{"compound": "ZrRuNiSi2", "space_group": "I-4m2, #119", "method": "HSE06", "lowest optical phonon at the zone centre (negative if imaginary) [cm⁻¹]": 145.4}
{"compound": "Na3BiSb2Te6", "space_group": "C2/m, #12", "method": "PBEsol", "remark": "doubtful: it relaxed to a cell whose proportions differ from the given one's by over 8%", "mean electron effective mass [m_e]": 0.13}
{"compound": "ordered Zn1.5Hg0.5WO4", "space_group": "P1, #1", "system": "ε_[001] = -1.2%, uniaxial", "method": "PBEsol", "lowest optical phonon at the zone centre (negative if imaginary) [cm⁻¹]": 34.03, "mean electronic relative permittivity": 7.285, "long-wavelength refractive index (mean over directions)": 2.699}
{"compound": "BaLiCuSi", "space_group": "R3m, #160", "system": "in the BaPdCuSi lattice", "method": "HSE06", "computed band gap [eV]": 0.00}
{"compound": "Ta5Au", "space_group": "P2/m, #10", "method": "HSE06", "volume [Å³/atom]": 17.8}
{"compound": "SrPb4SeS4", "space_group": "Imm2, #44", "method": "MACE-MPA-0 (machine-learned potential)", "bulk modulus [GPa]": 48}
{"compound": "TaTiMo3", "space_group": "I4mm, #107", "method": "r2SCAN", "formation energy [eV/atom]": -0.14}
{"compound": "Zr3Au2Cd", "space_group": "P4/mmm, #123", "method": "r2SCAN", "density of states within about 0.2 eV of the Fermi level [states/eV per atom]": 0.984, "Drude plasma energy (mean over directions) [eV]": 5.855, "Drude plasma energy (in the basal plane) [eV]": 6.356, "Drude plasma energy (along c) [eV]": 4.696, "resistivity times mean free path, ρλ (mean over directions) [10⁻¹⁶ Ω m²]": 7.958, "resistivity times mean free path, ρλ (in the basal plane) [10⁻¹⁶ Ω m²]": 6.657}
{"compound": "LiMgInO3", "space_group": "Imm2, #44", "method": "PBEsol", "formation energy [eV/atom]": -2.12}
{"compound": "RbIrSe2", "space_group": "P-3m1, #164", "method": "rSCAN", "hole mass (harmonic mean over directions) [m_e]": 0.929}
{"compound": "Sr2PtH4", "space_group": "I4/mmm, #139", "method": "BLYP+D3(BJ)-ATM", "remark": "without LO-TO splitting", "highest zone-center phonon frequency [cm-1]": 2023}
{"compound": "CoB", "space_group": "Cmcm", "method": "HISS", "remark": "without LO-TO splitting", "highest zone-center phonon frequency [cm-1]": 753}